DFT results

S on C's site next to interstitial N in 4H-SiC (space group P63mc) (4H polytype, charge 0, spin 1/2, on the hexagonal site of C, about C1 symmetry, nucleus: C with 4 Si at 1.84 to 1.88 Å, 1.84 Å from the atom with the most spin) was studied in r2SCAN on HSE06 geometries (remark: this charge is never the stable one; in a test radical the isotropic part was over 25% off the all-electron value), where its isotropic ¹³C hyperfine coupling constant equals 44.4 MHz and its axial component b of the carbon-13 hyperfine tensor (A∥ = a + 2b) equals 2.17 MHz. Within DD-PBE0 on HSE06 geometries, substitutional Au in diamond (carbon) (charge -2, spin 1/2, about Cs symmetry, nucleus: C with 4 C at 1.52 to 1.55 Å, 5.35 Å from the atom with the most spin, mean of 2 alike) is found to have an isotropic ¹³C hyperfine coupling constant of 25.9 MHz, an axial component b of the carbon-13 hyperfine tensor (A∥ = a + 2b) of 1.91 MHz and a N↑ − N↓ in the atom's Voronoi cell of 0.017 electrons.